Computed values

DFT-HSE06 gives Ag2FeGaS4 (I-4) a computed energy band gap of 1.91 eV.